Simulation summary

At the HSE06 level, orthorhombic Sb8O11 (No. 44) shows a calculated band gap of 2.63 eV.
At the r²SCAN level, cubic Pd2HgTl (No. 225) shows a volume of 18.2 Å³/atom.
At the r²SCAN level, rhombohedral SmO2H (No. 166) shows a formation energy of -2.64 eV/atom.
According to HSE06, orthorhombic CsPbCl2F (No. 38) has a calculated least direct gap of 3.56 eV.
At the PBE level, Ti4Mo3Zn (P4mm) shows a formation energy of -0.13 eV/atom.
According to r²SCAN, triclinic ordered K0.5Na0.5AlSiO4 (No. 1) has a magnetic moment of 0.00 μB/atom.
At the HSE06 level, PbBiO2Cl (Cmcm) shows a static dielectric constant of 30.7.
At the PBEsol level, cubic Zn3Ga (No. 221) shows a formation energy of 0.04 eV/atom.
At the r²SCAN level, parkerite-type Pd3Bi2Se2 shows a magnetic moment of 0.00 μB/atom.
At the r²SCAN level, trigonal Co2NiBe3 (No. 164) shows a formation energy of -0.30 eV/atom.
According to r²SCAN, SrBi2Al2O7 (C2/m) has an electronic permittivity of 4.88, a lowest optical vibration of 63 cm⁻¹ and a highest vibration at Γ, with the longitudinal shift of 791 cm⁻¹.
According to r2SCAN+rVV10, orthorhombic Ba2HgO3 (No. 71) has a lowest optical vibration of -129 cm⁻¹ and a highest vibration at Γ, with the longitudinal shift of 508 cm⁻¹.
At the HSE06 level, orthorhombic Li4(CN2)F2 (No. 53) shows a volume of 10.5 Å³/atom.
According to r²SCAN, tetragonal Cs2AlH5 (No. 107) has a volume of 20.6 Å³/atom.
At the r2SCAN+rVV10 level, tetragonal TcO3F (No. 113) shows a density of 4.30 g/cm³, an energy above competing phases of 7 meV/atom and a cohesive energy of 4.82 eV/atom.
According to r2SCAN+U, triclinic Li3CoMoO5 (No. 2) has a density of 4.61 g/cm³ and an energy above competing phases of 36 meV/atom.
At the r2SCAN+rVV10, averaged at 300 K level, hexagonal HgAsO3 (No. 193) shows a mean hole mass of 0.80 mₑ.
At the r2SCAN+rVV10 level, orthorhombic Li3NbO4 (No. 63) shows a highest vibration at Γ, without the longitudinal shift of 818 cm⁻¹, a scattering efficiency of the strongest Raman line between 120 and 400 cm⁻¹ of 93.5 10⁻⁹ per cm and steradian, a scattering efficiency of all the Raman lines between 120 and 400 cm⁻¹, longitudinal ones aside of 315.3 10⁻⁹ per cm and steradian and a share of the strongest Raman line between 120 and 400 cm⁻¹ in the spectrum's area of 8 %.
At the Boltzmann equation in PET-OMat, on a structure that the potential relaxed and DFT didn't level, cubic HfCoAs (No. 216) (temperature: 300) shows a mean lattice thermal conductivity at 300 K by the Boltzmann equation in a learned potential of 15.79 W/(m K), a lattice thermal conductivity in its best direction at 300 K by the Boltzmann equation in a learned potential of 15.79 W/(m K), a lattice thermal conductivity in its worst direction at 300 K by the Boltzmann equation in a learned potential of 15.79 W/(m K), a ratio of the best direction's lattice thermal conductivity to the worst's at 300 K by the Boltzmann equation in a learned potential of 1.00, a mean lattice thermal conductivity with one isotope of each element at 300 K by the Boltzmann equation in a learned potential of 15.88 W/(m K) and a mean width of the phonons, as a share of their frequency, at 300 K by the Boltzmann equation in a learned potential of 0.6 %.
At the linear response in PBEsol level, ScTc2 (Fd-3m) shows an electron-phonon coupling λ of 1.12.
According to r2SCAN, for the best-conducting or the mean polarisation, tetragonal Rh4GeP (No. 123) has an energy of the lowest plasmon for the best-conducting or the mean polarisation of 21.89 eV.
At the r²SCAN level, cubic LiRh2In (No. 225) shows a volume of 14.8 Å³/atom.
At the r2SCAN+rVV10 level, trigonal TiTa2S6 (No. 162) shows a share of sunlight that a flat surface absorbs of 60 %, a plasmonic quality −ε1/ε2 at 633 nm of 0.00 and a reflectance at 633 nm of 40 %.
At the r2SCAN, static, by perturbation theory level, monoclinic Ba2Ti2SiO8 (No. 7) shows a powder's static d of 4.73 pm/V and a static d for like polarisations in the best direction of 6.60 pm/V.